{"compound": "Al(N(CH3)2)Cl(ad) dissociation to AlCl(ad) + N(CH3)2(ad) over NiAl(100) with Al termination", "method": "RPBE//rev-vdW-DF2", "activation energy (E_a) relative to the adsorbed reactant state [eV]": 0.78}
{"compound": "otherwise clean adatom-terminated Ge(111)(2×2)", "system": "reaction Br* + H* → HBr(g) (recombinative desorption) at an adatom and the nearest rest atom (Ge-Br and Sn-H), in-plane supercell area 1.66 nm²", "method": "transition-state theory on HSE06-D3(BJ)//r²SCAN+rVV10", "remark": "r2SCAN+rVV10 missed its lab check on barriers; the products lie above the transition state", "base-10 logarithm of the barrier-crossing rate constant in s⁻¹ at 300 °C": 3.7, "base-10 logarithm of the barrier-crossing rate constant in s⁻¹ at 400 °C": 5.1, "base-10 logarithm of the barrier-crossing rate constant in s⁻¹ at 500 °C": 6.1}
{"compound": "gaseous PMe2(iPr)", "system": "name: isopropyldimethylphosphine", "method": "G0W0@ωB97X-D3(BJ)//ωB97X-D3(BJ)", "ionization energy of occupied level 1, counted from the highest, degenerate levels grouped [eV]": 8.5, "ionization energy of occupied level 2, counted from the highest, degenerate levels grouped [eV]": 10.8, "ionization energy of occupied level 3, counted from the highest, degenerate levels grouped [eV]": 11.4, "ionization energy of occupied level 4, counted from the highest, degenerate levels grouped [eV]": 12.2, "ionization energy of occupied level 5, counted from the highest, degenerate levels grouped [eV]": 12.5, "ionization energy of occupied level 6, counted from the highest, degenerate levels grouped [eV]": 13.6}
{"compound": "amorphous gallium zinc oxide with an atomic Ga:Zn ratio of 5:1", "system": "Ga atom (bonded to 5 O; to 4 O without the defect; 2.56 Å from the defect) at interstitial H (charge +1; as a hydroxyl; nearest metals Ga at 2.5 Å, Ga at 2.6 Å, Ga at 2.6 Å, Ga at 2.7 Å and Ga at 3.3 Å)", "method": "r²SCAN", "remark": "such values missed their lab check; a learned potential made the glass; includes a lasting rearrangement of the glass", "⁷¹Ga QCC (C_Q) [MHz]": -13.2, "quadrupolar asymmetry": 0.53}
{"compound": "clean (001)-oriented C54 TiSi2 surface", "system": "Cl atom (in Cl3Mo; bonded to Mo, and to Ti of the surface; one of 2 alike) of reacted MoCl5 (split into Cl3Mo (on Si and Ti) and 2 × Cl (on Ti)), coverage 0.64 × 10¹⁴ cm⁻²", "method": "r²SCAN on r²SCAN+rVV10 geometries", "remark": "the thin slab distorts; the surface is metastable, as it has a lower form; may be in another magnetic state; other products may be lower", "ground-state q_Bader(Cl) [e]": -0.60, "Bader charge of Cl with the core hole (hole charge included) [e]": -0.04, "adsorbate's uptake of Bader electrons in response to core ionisation (overstates the charge transfer)": 0.66, "range (max − min) of Cl 2p3/2 shifts over like atoms in the initial-state approximation [eV]": 0.06}
{"compound": "amorphous In-Ga-Zn-O (In:Ga:Zn = 3:2:1)", "system": "O atom (bonded to 2 In and 1 Ga; 3.64 Å from the defect) at interstitial H (charge -1; as H on metal; nearest metals Zn at 1.6 Å, In at 1.9 Å, In at 2.8 Å, Ga at 3.1 Å and In at 3.4 Å)", "method": "HSE06 on r²SCAN geometries", "remark": "such values missed their lab check; a learned potential made the glass; usually not the lowest form at this charge; includes a lasting rearrangement of the glass", "¹⁷O quadrupole coupling C_Q (eQV_zz/h) [MHz]": 5.25}
{"compound": "NiCp(NO) adsorbed on Si-terminated NiSi2(111) precovered with 15.6 Si per nm²", "system": "slab cell with a surface area of 1.15 nm²", "method": "rev-vdW-DF2", "remark": "this method missed its lab check on clean surfaces; the surface itself rearranges", "E_ads (negative if bound) [eV]": -1.40, "shift in adsorption energy vs. the clean surface (positive if weaker) [eV]": 0.14}
{"compound": "YF3(010) carrying one additional YF3 formula unit", "system": "reaction Y(hfac)2* + F* + Hhfac(g) → Y(hfac)3* + HF(g) at the added Y atom (originally bonded to 6 F), 1.66 nm² slab cell", "method": "HSE06-D3(BJ)//r²SCAN+rVV10", "remark": "not checked against measurements", "ligand uptake energy (negative = exothermic) [eV]": -0.10}
{"compound": "amorphous indium zinc oxide with an atomic In:Zn ratio of 1:2", "system": "Zn atom (bonded to 4 O; 3.40 Å from the defect) at an O vacancy holding one H (charge -1; as H on metal; the missing O was bonded to 3 Zn; nearest metals Zn at 1.7 Å, Zn at 1.7 Å, Zn at 2.8 Å, Zn at 3.1 Å and In at 3.1 Å)", "method": "r²SCAN", "remark": "not checked against measurements; a learned potential made the glass; it may ionize in a larger cell; metals trap two of the electrons, and in HSE06 such forms are almost never as stable as charge +1; includes a lasting rearrangement of the glass; without the cell's charged background, about 0.2 eV higher per unit of positive charge; with the core hole its sign may differ", "initial-state chemical shift of the Zn 1s binding energy from its mean in the defect-free film [eV]": -0.07, "Zn 1s binding energy shift in the initial-state approximation, relative to the same atom without the defect [eV]": -0.10}
{"compound": "the reaction Co(cyclo[CCHCHCHCH])(Cp)* → Co(Cp)* + cyclo[CCHCHCHCH]* on Co/Si-terminated CoSi(100)", "method": "harmonic transition-state theory on rev-vdW-DF2", "remark": "this method missed its lab check on barriers; an adsorbate's ring lies on the surface, and has nearly left its metal", "log10(k_1/s⁻¹), forward step, T = 200 °C": 4.2, "log10(k_1/s⁻¹), forward step, T = 300 °C": 5.8, "log10(k_1/s⁻¹), forward step, T = 400 °C": 6.9}
{"compound": "hydroxylated α-Al2O3(0001) slab carrying 15.3 bridging OH groups per square nanometre", "system": "reaction O-H* + Cu(hfac)(vtms) → O-Cu(vtms)* + Hhfac (first ligand exchange; vtms = vinyltrimethylsilane), A_cell = 1.37 nm²", "method": "HSE06-D3(BJ)//r²SCAN+rVV10", "remark": "r2SCAN+rVV10 missed its lab check on barriers; a higher saddle may lie on the way; no saddle was found", "reaction barrier with respect to the adsorbed initial state [eV]": 2.14, "overall E_a (max. rise from any state to a later state, incl. desorption) [eV]": 2.14}
{"compound": "a-InGaZnO4", "system": "reaction Ga-O + HBr → Ga-Br + H-O of one molecule with one Ga-O bond, one bond selected for low product energy, r = 1.91 Å, CN(attacked Ga) = 5 O, CN(leaving O) = 3 Ga, angles to the bond at the leaving atom 125° and 131°", "method": "r²SCAN+rVV10", "remark": "a learned potential made the glass; the molecule falls apart with no barrier", "calculated supercell band gap at Γ in the product state [eV]": 1.42}
{"compound": "AlSb", "space_group": "F-43m", "system": "Zr on Al's site, charge +1, no free-carrier scattering, 1e20 defects/cm³", "method": "PBEsol (partly with r²SCAN force constants) + T-matrix and Boltzmann transport", "remark": "the same calculation in r2SCAN missed its lab check on dopants that give free carriers; the defect's scattering is probably a little low", "κ_lat at 300 K with the defect modeled as a pure force-constant perturbation [W m⁻¹ K⁻¹]": 17.0}
{"compound": "aqueous [BaF(OH)(H2O)4]", "system": "roughly pentagonal pyramidal, singlet", "method": "ωB97M-V/SMD//B3LYP-D4 with 12 explicit outer waters", "net intrinsic atomic orbital charge of the outer-sphere water molecules [e]": -0.03}
{"compound": "amorphous In-Ga-Zn-O (In:Ga:Zn = 1:2:1)", "system": "Ga atom (bonded to 4 O at 1.81 to 1.87 Å), defect-free, melt-quenched sample 5", "method": "r²SCAN", "remark": "such values missed their lab check; a learned potential made the glass", "⁷¹Ga QCC (C_Q) [MHz]": 17.5, "quadrupolar asymmetry": 0.74}
{"compound": "(001) face of silicon (2×1 structure, rest of the surface covered with H)", "system": "band of the rock of GeH3 bonded to Ge (4 modes per cell) at the reacting site after the step Ge2H6(g) → GeH3* + GeH3* (at neighbouring atoms of two dimers in one row (bare Ge and bare Ge)), 2.4 nm² per periodic cell", "method": "r²SCAN+rVV10", "remark": "not checked against measurements; the product may have lower forms", "infrared intensity I_⊥ (per cell, field perpendicular to the surface plane) [km/mol]": 1.9}
{"compound": "a-Si4O5N2", "system": "reaction Si-O + HCl → Si-Cl + H-O of one molecule with one Si-O bond, local geometry of one site picked for low-energy transition and final states: 1.64 Å bond from the attacked Si (3 O and 1 N ligands) to the leaving O (bound to 2 Si, 94° apart)", "method": "rev-vdW-DF2 on r²SCAN+rVV10 geometries", "remark": "the same calculation in r2SCAN+rVV10 missed its lab check on reaction energies; a learned potential made the glass", "ΔE_rxn (vs. free molecule + empty glass, negative = favourable) [eV]": -0.48}
{"compound": "RuH2(PF3)4/O3 thermal ALD process for Ru on Ru(0001)", "system": "doses: 10 Pa for 2 s then 100 Pa for 10 s, with 5 s purges", "method": "a mean-field microkinetic model on optB88-vdW//rev-vdW-DF2 (worse than guessing on published processes)", "remark": "this model missed its lab check; no growth of Ru, with solid RuO2 favoured; that may be false, as this functional puts deposition too far uphill", "net growth per cycle (GPC) of Ru at 300 °C [atoms/nm²]": 0.00, "net growth per cycle (GPC) of Ru at 400 °C [atoms/nm²]": 0.00}
{"compound": "CuAl2", "space_group": "I4/mcm", "system": "suspended (110)-oriented film, 3.11 nm in thickness,, 29-atomic-layer slab with two Al-terminated surfaces, each cleaved 1.35 Å above the underlying Al layer, top side carrying an ordered H adlayer of 4.9 × 10¹⁴ atoms/cm²", "method": "r²SCAN", "optimized spacing between layers 1 and 2, counted from the top surface [angstrom]": 1.403, "optimized spacing between layers 2 and 3, counted from the top surface [angstrom]": 0.691, "optimized spacing between layers 3 and 4, counted from the top surface [angstrom]": 0.813}
{"compound": "hydroxylated monoclinic HfO2(-111), with 2.3 terminal OH and 2.3 bridging OH per nm²", "system": "surface Hf atom (bonded to 6 O, and to Cl of the adsorbate; 1.9 Å below the adsorbate-free surface's top heavy atom; one of 2 alike) beside reacted PCl3 (split into Cl2P (on Hf and O) and Cl (on Hf)), coverage 0.76 per nm²", "method": "r²SCAN ΔSCF on r²SCAN+rVV10 geometries", "remark": "its lab check passed, but had no case like this; other products may be lower; less sure for a transition metal in a compound", "ΔE_B(Hf 4f7/2) relative to the substrate line [eV]": 0.02, "Hf 4f7/2 CLS in the initial-state approximation, relative to the substrate peak [eV]": -0.02, "final-state component of the Hf 4f7/2 CLS (referenced to the substrate line) [eV]": 0.04}
{"compound": "amorphous Ga2O3", "system": "H atom (neighbours Ga at 1.60 Å (which has 3 O), Ga at 1.98 Å (4 O); nearest O at 2.62 and 2.64 Å) at an O vacancy holding two H (charge 0; as two H on metals; the missing O was bonded to 3 Ga; nearest metals Ga at 1.7 Å, Ga at 2.1 Å, Ga at 2.9 Å, Ga at 3.2 Å and Ga at 3.5 Å)", "method": "HSE06 on r²SCAN geometries", "remark": "such values missed their lab check, which had only other elements; a learned potential made the glass", "²H C_Q [MHz]": 0.071, "quadrupolar asymmetry": 0.31}
{"compound": "In-substituted GaN (P63mc, Ga-site dopant fraction 2.78%, dopant concentration 1.2×10²¹ cm⁻³)", "system": "neutral dopants in a periodic supercell, undoped r2SCAN lattice parameters, without SOC", "method": "LAK on r²SCAN geometries", "remark": "not checked against measurements", "conduction-band velocity normalised to the undoped value, after correction for supercell folding, at the energy to which one electron per dopant would fill the band": 0.99, "conduction-band spectral weight after unfolding, at the energy one electron per impurity atom would reach [%]": 98, "In contribution to the conduction band at the energy reached by filling it with one electron per dopant [%]": 3.3, "CB weight on replaced host atom (undoped, at E_F for n = N_dopant) [%]": 1.0}
{"compound": "AlAs:Si (F-43m, N_Si = 6.8×10²⁰ cm⁻³, 3.12% of As sites)", "system": "neutral dopants in a periodic supercell, undoped r2SCAN lattice parameters, without SOC", "method": "HSE06 on r²SCAN geometries", "remark": "not checked against measurements", "dopant-induced energy shift of the lowest-lying state split from the valence-band edge [eV]": -0.436, "weight of the lowest split VBM level in the spectral function [%]": 14, "valence band edge shift due to doping (second split component from the bottom) [eV]": 0.179, "spectral weight of the second-lowest sublevel of the split valence band edge [%]": 86}
{"compound": "amorphous gallium zinc oxide with an atomic Ga:Zn ratio of 2:1", "system": "Ga atom (with a share of the trapped electrons; neighbours O at 1.90, 1.90 and 1.92 Å; nearest metal Ga at 2.46 Å; 3.9 Å from the defect) at an O vacancy holding one H (charge -1; as H on metal; the missing O was bonded to 2 Ga and 1 Zn; nearest metals Ga at 1.6 Å, Zn at 1.8 Å, Ga at 3.1 Å, Zn at 3.4 Å and Ga at 3.5 Å)", "method": "LAK on r²SCAN geometries", "remark": "such values missed their lab check; a learned potential made the glass; metals trap two of the electrons", "⁷¹Ga QCC (C_Q) [MHz]": 19.2, "quadrupolar asymmetry": 0.86}
{"compound": "HfZrO4", "space_group": "Pc", "system": "Sc on Hf's site, polar orthorhombic phase, Hf and Zr in alternate (001) planes, charge +1, spin 1, about C1 symmetry, nucleus: O with 2 Zr at 2.06 to 2.14 Å and 1 Hf at 2.15 Å, 2.68 Å from the atom with the most spin", "method": "r²SCAN on HSE06 geometries", "remark": "a lower, rearranged state exists; in a test radical the isotropic part was over 25% off the all-electron value", "isotropic part of the ¹⁷O hyperfine tensor [MHz]": -4.21, "¹⁷O dipolar hyperfine coupling T (A∥ = a_iso + 2T) [MHz]": -5.20}
{"compound": "the gas-phase oxidative addition Rh(acac) + HBr → RhH(acac)Br", "system": "acac: acetylacetonate", "method": "ωB97X-D3(BJ)", "Rh Hirshfeld charge (product) [e]": 0.44}
{"compound": "vacant O site near the interface of the ZrO2/SiO2 stack on the (001) face of Si", "system": "2.7 Å deep in a-SiO2 beyond interface no. 3 (second interface of SiO2 with ZrO2), 1 Si and 1 Zr around the site", "method": "HISS", "remark": "one site in one model; the same calculation in HSE06 missed its lab check", "Fermi energy relative to the Si VBM at which charge states +1 and 0 are equally stable [eV]": 0.66}
{"compound": "hexagonal CdS", "system": "Ca_Cd defect, Δμ_i = 0 for all elements, relative to the elemental phases", "method": "HSE06", "remark": "not checked against measurements", "midgap formation energy [eV]": -2.39, "equilibrium charge state for a mid-gap Fermi level [e]": 0.00, "defect formation energy ΔH_D,q (q = 0, E_F = E_V) [eV]": -2.39}
{"compound": "amorphous indium gallium oxide with an atomic In:Ga ratio of 1:2", "system": "nearest metal to an H on metal at interstitial H (charge -1)", "method": "LAK on r²SCAN geometries", "remark": "such values missed their lab check, which had only other elements; a learned potential made the glass; some sites include a lasting rearrangement of the glass; most sites probably have a lower form", "average absolute ¹¹⁵In quadrupole coupling constant C_Q over 10 sites occupied by In [MHz]": 275, "¹¹⁵In C_Q magnitude (min. of 10 In sites) [MHz]": 202, "max abs(C_Q) for ¹¹⁵In over 10 sites where that atom is In [MHz]": 390, "1σ dispersion in the magnitude of C_Q (e²qQ/h) for ¹¹⁵In over 10 indium sites [MHz]": 63, "size of the quadrupole coupling C_Q of ¹¹⁵In, mean over the 3 sites where it's bonded to 4 O and 1 H [MHz]": 242, "size of the quadrupole coupling C_Q of ¹¹⁵In, mean over the 6 sites where it's bonded to 5 O and 1 H [MHz]": 273}
{"compound": "amorphous In-Ga-Zn-O (In:Ga:Zn = 1:4:1)", "system": "Zn atom (bonded to 4 O; 2.86 Å from the defect) at an O vacancy holding two H (charge +2; as one H on metal and a hydroxyl; the missing O was bonded to 3 Ga; nearest metals Ga at 1.5 Å, Zn at 2.9 Å, Ga at 3.0 Å, Ga at 3.0 Å and Ga at 3.0 Å)", "method": "LAK on r²SCAN geometries", "remark": "such values missed their lab check; a learned potential made the glass; includes a lasting rearrangement of the glass", "C_Q (e²qQ/h) of ⁶⁷Zn [MHz]": 8.9}
{"compound": "(111)A-oriented GaAs with a clean 2×2 surface", "system": "reaction H2S(g) → SH* + H* (dissociative adsorption; SH goes to the Ga atom and H to the As atom) at two bonded surface atoms (bare Ga and bare As), in-plane supercell area 1.66 nm²", "method": "transition-state theory on rev-vdW-DF2//r²SCAN+rVV10", "remark": "r2SCAN+rVV10 missed its lab check on barriers", "base-10 logarithm of the per-site rate (s⁻¹, per free site) of barrier crossing from the gas at 1 Torr and 400 °C": 0.0, "base-10 logarithm of the per-site rate (s⁻¹, per free site) of barrier crossing from the gas at 1 Torr and 550 °C": 0.5, "base-10 logarithm of the per-site rate (s⁻¹, per free site) of barrier crossing from the gas at 1 Torr and 700 °C": 0.9, "log10 of the rate constant in s⁻¹ from the adsorbed state at 400 °C": 7.5, "log10 of the rate constant in s⁻¹ from the adsorbed state at 550 °C": 8.2, "log10 of the rate constant in s⁻¹ from the adsorbed state at 700 °C": 8.8}
{"compound": "4H-SiC", "space_group": "P63mc", "system": "Zn on Si's site, 4H polytype, hexagonal (h) Si site, charge -1, 1 unpaired electron", "method": "PBEsol (partly with r²SCAN force constants) + T-matrix", "remark": "not checked against measurements; the defect's scattering is probably a little low; a charged defect's resonance can depend on the cell's size; leaves out scattering by the defect's spin or reorientation; rough, as its electronic state depends on the k-points; sensitive to a small gap between the defect's levels", "lowest-lying phonon scattering resonance frequency, phase-shift derived, sharp or broad [THz]": 4.8}